According to r2SCAN, a Zn atom (bonded to 3 O; 3.98 Å from the defect) at an O vacancy (charge +2; the missing O was bonded to 1 In, 1 Ga and 1 Zn; nearest metals In at 2.3 Å, Zn at 2.4 Å, Ga at 2.7 Å, Zn at 2.9 Å and Zn at 3.5 Å) in amorphous InGaZnO4 of low density (4.75 g/cm³) (remark: such values missed their lab check; a learned potential made the glass; includes a lasting rearrangement of the glass) has a C_Q(⁶⁷Zn) of 56.4 MHz and an electric field gradient asymmetry parameter of 0.17.